Calculated properties

compound  space group  method  result
Y<sub>5</sub>Co<sub>2</sub>In<sub>4</sub>  Pbam, No. 55  r²SCAN  mean Bader basin volume (Y) 17.3 Å³; mean Bader basin volume (Co) 22.4 Å³; mean Bader basin volume (In) 31.9 Å³
Tl<sub>3</sub>Cu<sub>2</sub>PdF<sub>9</sub>  P-3m1, No. 164  r²SCAN  volume 14.3 Å³ per atom
Rb<sub>2</sub>ThCl<sub>4</sub>F<sub>2</sub>  C2/m, No. 12  r2SCAN+rVV10  distance to the next valence band 0.12 eV
Y<sub>2</sub>ScCu  Pnma, No. 62  r²SCAN  unscreened plasma energy of free electrons 1.20 eV; least unscreened plasma energy over polarisations 1.06 eV; lowest plasmon 12.25 eV; plasmonic quality −ε1/ε2 at 633 nm 0.10; sunlight absorbed by an opaque piece 43 %; daylight through a 10 nm film 26 %
RuC<sub>4</sub>O<sub>4</sub>F<sub>6</sub>  P-1, No. 2  r2SCAN+rVV10  electron density of states mass 8.3 m_e; effective density of conduction states at 300 K 6e+20 per cm³; distance to the next conduction band of its spin 0.07 eV; distance to the conduction bottom of the other spin 0.96 eV; hole density of states mass 19 m_e; effective density of valence states at 300 K 2.1e+21 per cm³
C26H29HgNO3  P1  r2SCAN+rVV10 shifted to the HSE06 gap  refractive index at long wavelengths 1.78; electronic permittivity 3.18; refractive index at 589 nm 1.83; birefringence at long wavelengths 0.216; birefringence at 589 nm 0.245; Abbe number 24
Y6RuGa2  P-62m  r²SCAN  mean Bader basin volume (Y) 19.1 Å³; mean Bader basin volume (Ru) 42.1 Å³; mean Bader basin volume (Ga) 37.3 Å³
Ra2ThTiO6  Fm-3m  r²SCAN  energy of formation -3.42 eV per atom